Calculated properties

Calculations on the (021) surface of Ca4(O2)F6 (space group Cmmm) with r2SCAN+rVV10 yield a surface energy per unit area of 0.51 J m-2.
With r2SCAN, we obtain for the (0 1 0) facet of V2Ir2Ge9 (space group Imm2, no. 44) a surface energy per unit area of 0.94 J m-2.
Calculations on the (10-11) surface of Ga2(CN2)3 (space group R-3c) with r2SCAN yield a surface energy per unit area of 0.46 J m-2.
Calculations on the (1 1 0) facet of TiV2W (space group Fm-3m, no. 225) with r2SCAN yield a surface energy per unit area of 2.47 J m-2.
Calculations on the (1 0 3) facet of KBeAlAs2 (space group I-4m2, no. 119) with r2SCAN+rVV10 (remark: may be polar) yield a surface energy per unit area of 0.59 J m-2.
With r2SCAN, we obtain for the (10-11) surface of V6MnFe3 (space group R-3m) a surface energy per unit area of 2.69 J m-2.
With r2SCAN, we obtain for the (1 1 2) facet of Tm3As2S3 (space group I4/mmm, no. 139) a surface energy per unit area of 0.74 J m-2.
Calculations on the (3 1 0) facet of MgCr2O4 (space group Fd-3m, no. 227) with r2SCAN+U (remark: may be polar) yield a surface energy per unit area of 2.08 J m-2.
Calculations on the (11-23) surface of AlRhO3 (space group R3c) with r2SCAN (remark: may be polar) yield a surface energy per unit area of 2.04 J m-2.
Calculations on the (2 0 -3) facet of Fe2CoAs2P4 (space group P-1, no. 2) (spin-restricted) with r2SCAN yield a surface energy per unit area of 1.44 J m-2.
Calculations on the (11-20) surface of Dy6Ga3Sn7 (space group P-6) with r2SCAN yield a surface energy per unit area of 0.97 J m-2.
With r2SCAN, we obtain for the (1 0 3) facet of ZnGa2GeP4 (space group I-42m, no. 121) a surface energy per unit area of 0.98 J m-2.
Calculations on the (11-20) facet of wurtzite BeTe with r2SCAN yield a surface energy per unit area of 0.40 J m-2.
With r2SCAN, we obtain for the (2 1 1) facet of γ′-Co4N a surface energy per unit area of 2.08 J m-2.
With r2SCAN, we obtain for the (1 0 0) facet of Li5AgSb2 (space group P-4m2, no. 115) a surface energy per unit area of 0.56 J m-2.
Calculations on the (10-10) facet of Na2In3Ge3 (space group P6_3cm, no. 185) with r2SCAN yield a surface energy per unit area of 0.47 J m-2.
With r2SCAN+rVV10, we obtain for the (105) surface of AgAuIn2S4 (space group I-42m) (remark: perhaps lowered by a distortion) a surface energy per unit area of 0.38 J m-2.
Calculations on the (1 0 2) facet of PbLaBi3Nb2O11Te (space group C2/m, no. 12) with r2SCAN yield a surface energy per unit area of 0.73 J m-2.
Calculations on the (1 1 1) facet of Li2PtAl (space group F-43m, no. 216) with r2SCAN yield a surface energy per unit area of 0.87 J m-2.
With PBEsol, we obtain for the (0001) facet of YNi4B (space group P6/mmm, no. 191) (spin-restricted) a surface energy per unit area of 2.11 J m-2.
With r2SCAN+rVV10, we obtain for the (0001) facet of PtSnS4 (space group R-3m, no. 166) a surface energy per unit area of 0.16 J m-2.
Calculations on the (2 1 0) facet of Ca5YPbCBiO (space group Pmmm, no. 47) with r2SCAN yield a surface energy per unit area of 1.00 J m-2.
Calculations on the (1 1 -1) facet of Bi2O2(TeO3) (space group Cm, no. 8) with r2SCAN yield a surface energy per unit area of 0.33 J m-2.
With r2SCAN, we obtain for the (1 1 1) facet of CsAlSi16 (space group Fd-3m, no. 227) a surface energy per unit area of 1.06 J m-2.